DFT results

Calculations on the rhombohedral V$_{2}$WMo$_{2}$(0001) surface (space group R$\bar{3}$m) (film thickness 4.4 Å) with r2SCAN+SOC yield a DOS near E$_{F}$ (about ±0.2 eV) of 1.063 states/eV per atom.

With PBEsol, we obtain for the (010) surface of Ca3Pd4Sn2 (space group C2/m) (9.0 Å film) (remark: doubtful) a DOS near E$_{F}$ (about ±0.2 eV) of 0.620 states/eV per atom.

With HSE03, we obtain for the (101) surface of Ga6Sn (space group P4/nbm) (9.4 Å film) a DOS near E$_{F}$ (about ±0.2 eV) of 0.389 states/eV per atom.

Calculations on the (010) surface of IrNi5 (space group Amm2) (3.8 Å film) with HSE06 yield a DOS near E$_{F}$ (about ±0.2 eV) of 0.237 states/eV per atom, a near-E$_{F}$ spin polarization of -2.44 % and a maximum site-projected spin moment of 1.317 μ_B.

With HSE06, we obtain for the orthorhombic MnAu$_{2}$Sn$_{6}$(001) surface (space group Immm) (film thickness 21.4 Å) a DOS near E$_{F}$ (about ±0.2 eV) of 0.366 states/eV per atom, a near-E$_{F}$ spin polarization of -0.44 % and a maximum site-projected spin moment of 3.956 μ_B.

With r2SCAN+SOC, we obtain for the (100) surface of Hf4NbC5 (space group I4/m) (7.2 Å film) a DOS near E$_{F}$ (about ±0.2 eV) of 0.279 states/eV per atom.

With WC, we obtain for a (110) thin film of Sc$_{2}$PtSn (around 9 Å in thickness, indices relative to the ordered structure's axes, outermost Sc exchanged for Hf) a DOS near E$_{F}$ (about ±0.2 eV) of 0.985 states/eV per atom.

With vdW-DF-cx, we obtain for the (100) surface of LaYBi (space group I4/mmm) (8.9 Å film) a DOS near E$_{F}$ (about ±0.2 eV) of 1.270 states/eV per atom.

Calculations on the (100) surface of CaScTiPt2 (space group I-4m2) (13.1 Å film) with r2SCAN+SOC yield a DOS near E$_{F}$ (about ±0.2 eV) of 0.904 states/eV per atom.

Calculations on Au (space group Im-3m) with HSE06 yield a DOS near E$_{F}$ (about ±0.2 eV) of 0.239 states/eV per atom and a mean magnitude of the group velocity on the Fermi surface of 16.46 10⁵ m/s.

With AM05, we obtain for a (110) thin film of Fe$_{4}$CoAl (thickness: approx. 8 Å) a DOS near E$_{F}$ (about ±0.2 eV) of 0.927 states/eV per atom, a near-E$_{F}$ spin polarization of -44.68 % and a maximum site-projected spin moment of 2.711 μ_B.

Calculations on the (110) surface of Zr2Ti2VN5 (space group I4mm) (4.4 Å film) with PBEsol yield a DOS near E$_{F}$ (about ±0.2 eV) of 0.624 states/eV per atom.

With PBEsol, we obtain for the orthorhombic Y$_{2}$Co$_{2}$Ga(100) surface (space group Cmmm) (film thickness 3.7 Å) a DOS near E$_{F}$ (about ±0.2 eV) of 0.854 states/eV per atom, a near-E$_{F}$ spin polarization of -8.03 % and a maximum site-projected spin moment of 0.412 μ_B.

Calculations on CaYS2 (space group P4/mmm) with HSE06 yield a DOS near E$_{F}$ (about ±0.2 eV) of 0.221 states/eV per atom and a mean magnitude of the group velocity on the Fermi surface of 10.29 10⁵ m/s.

Calculations on a (001) thin film of Sc$_{2}$TaNbGe$_{2}$ (thickness ≈ 15 Å, Hf substituted for the outermost Sc) with r2SCAN yield a DOS near E$_{F}$ (about ±0.2 eV) of 0.962 states/eV per atom.

With optB88-vdW, we obtain for the (110) surface of Ti4TaAl5 (space group P2/m) (5.2 Å film) a DOS near E$_{F}$ (about ±0.2 eV) of 1.358 states/eV per atom.